Simulation summary

formula  space group  system  method  remark  result  experiment
CsSrBi  P4/nmm, #129  at 1 gigapascals  DFT (PBEsol)  -  calculated smallest direct gap 0.929 eV  -
Zn$_4$Sn$_3$SiP$_8$  C2, #5  biaxially strained by -1.2% in the (001) plane  hybrid DFT (HSE06)  -  calculated smallest direct gap 1.916 eV; energy relative to the unstrained cell 3.436 meV/atom; mean in-plane stress, positive in tension -2.022 GPa  -
Ag$_2$CdSTe  P3m1, #156  -  B3PW91  -  calculated smallest direct gap 0.922 eV  -
Cd$_3$SeTe$_2$  I$\bar{4}$m2, #119  -  DFT (PBEsol)  -  calculated smallest direct gap 0.477 eV  -
Al$_4$SiO$_8$  C2/m, #12  biaxially strained by -1.2% in the (001) plane  hybrid DFT (HSE06)  -  calculated smallest direct gap 6.911 eV; energy relative to the unstrained cell 3.921 meV/atom; mean in-plane stress, positive in tension -5.166 GPa  unstrained Al4SiO8 (mullite, Pbam): band gap = 7.7 eV (single crystal, 2:1-mullite)
La$_2$Hf$_2$O$_5$Se$_2$  I4/mmm, #139  -  HSE03  -  calculated smallest direct gap 2.593 eV  -
KBi$_2$NbO$_6$  C2/m, #12  -  DFT (PBEsol)  -  calculated smallest direct gap 3.091 eV  -
BaO  P6$_3$mc, #186  -  r2SCAN+rVV10  -  calculated smallest direct gap 2.846 eV  BaO (NaCl type, Fm-3m): smallest direct gap = 3.98 eV (single crystal, 2 K, direct gap at X point)
LaInHgTe3  Cmcm  -  hybrid DFT (HSE06)  -  calculated smallest direct gap 1.566 eV  -
RbCuF$_6$  R$\bar{3}$m, #166  keeping the RbAgF$_6$ lattice  ωB97X  -  calculated smallest direct gap 7.739 eV  -
C$_{10}$Cl$_8$  P2$_1$/c, #14  -  SOGGA  -  calculated smallest direct gap 2.119 eV  -
nitronium nitrate (N2O5)  P63/mmc  at 2 GPa  HSE06+D3  -  calculated smallest direct gap 3.281 eV  -
Sr$_3$Ge$_2$O$_7$  I4/mmm, #139  +3% [110] uniaxial strain, lateral dimensions fixed  hybrid DFT (HSE06)  -  calculated smallest direct gap 3.516 eV  -
C$_6$H$_8$O$_4$  P$\bar{1}$, #2  -  HSE06+D3  -  calculated smallest direct gap 4.831 eV; hole mass (harmonic mean over directions) 3.423 m_e  -
C$_5$H$_3$I$_2$N  Fmm2, #42  +1.5% [100] uniaxial strain, lateral dimensions fixed  DD-RSH-CAM  -  calculated smallest direct gap 5.958 eV  -
GeTiO$_3$  P4mm, #99  -  DFT (PBEsol)  -  calculated smallest direct gap 2.591 eV  -
AgNbWO$_6$  P$\bar{4}$2$_1$m, #113  -  DFT-LDA  doubtful: the result may owe much to the strain of another method's geometry  calculated smallest direct gap 2.425 eV  -
Zn$_2$GePbP$_4$  I$\bar{4}$, #82  -  r2SCAN0  -  calculated smallest direct gap 2.032 eV  -
InSbS$_3$  P3m1, #156  keeping the InSbSe$_3$ lattice  HSE06+D3(BJ)  -  calculated smallest direct gap 1.597 eV; hole mass (harmonic mean over directions) 0.766 m_e  -
Ga3AlPAs3  Pmm2  +3% uniaxial strain along [100]  PBEsol+D3(BJ)  -  calculated smallest direct gap 0.964 eV  -
MgHg$_2$Se$_3$  Cc, #9  -  hybrid DFT (HSE06)  -  calculated smallest direct gap 1.052 eV; hole mass (harmonic mean over directions) 0.241 m_e  -
Si2H4O2SSe  Pc  at 3 GPa  HSE06+D3  -  calculated smallest direct gap 4.625 eV; hole mass (harmonic mean over directions) 2.110 m_e  -
Ba$_2$ZrS$_2$Te$_2$  I4/mmm, #139  -3% uniaxial strain parallel to [001]  PBE0-1/3  -  calculated smallest direct gap 1.653 eV  -
Zn$_5$CdSiO$_8$  Immm, #71  -  TM  -  calculated smallest direct gap 0.741 eV  -
stannite Cu$_2$HgGeS$_4$  -  -2% uniaxial strain parallel to [100]  hybrid DFT (HSE06)  -  calculated smallest direct gap 1.197 eV; energy relative to the unstrained cell 1.287 meV/atom; uniaxial stress, positive in tension -1.001 GPa  unstrained Cu2HgGeS4 (high-temperature orthorhombic, Pmn21): band gap = 1.6 eV
SiF$_4$  C2/c, #15  -  DD-RSH-CAM  -  calculated smallest direct gap 16.12 eV  -
Ca$_4$Sb$_2$S  I$\bar{4}$2d, #122  -  HSE12s  -  calculated smallest direct gap 1.703 eV  -
PbBi2Te2Se2  P2/m  -  hybrid DFT (HSE06)  -  calculated smallest direct gap 0.855 eV  -
ordered Ga$_{0.5}$Al$_{0.5}$As  P3m1, #156  -  DFT (PBEsol)  -  calculated smallest direct gap 0.816 eV  -
CSe$_2$  Pnma, #62  -  DD-PBE0+SOC  -  calculated smallest direct gap 3.753 eV  -
Y3Lu3Ta2O14  C2  +3.6% shear strain between [010] and [001]  DFT-LDA  -  calculated smallest direct gap 3.512 eV  -
Ga$_2$Si$_2$Se$_7$  C2/m, #12  -  rMGGAC  -  calculated smallest direct gap 0.919 eV  -